Calculated properties

r2SCAN+rVV10 on rev-vdW-DF2 geometries predicts that an ordered monolayer of the phosphonic acid C12H24F3O3P (R-PO(OH)2 → RPO3H* + ½ H2, R = 12,12,12-trifluorododecyl) on clean W(110) single-crystal surface (molecular coverage 4.04 nm⁻², 2 per periodic cell) (remark: not checked against measurements) has an average reaction energy per adsorbate (uncoated surface and gas as reference, negative = favourable) of -3.89 eV and a φ (uncoated substrate) of 5.02 eV.
PBEsol ΔSCF on r2SCAN+rVV10 geometries predicts that a C atom (bonded to H, 2 C and Zr; one of 5 alike) of intact adsorbed ZrCp(NMe2)3 on bare, unpassivated (100) TiN (coverage 0.86 × 10¹⁴ cm⁻²) (remark: its lab check passed, but had no case like this; the hole is probably overscreened in this small cell; a charge-transfer final state, so the main line may lie higher) has a C 1s binding energy (referenced to the Fermi level, calibrated to one measured line) of 285.39 eV.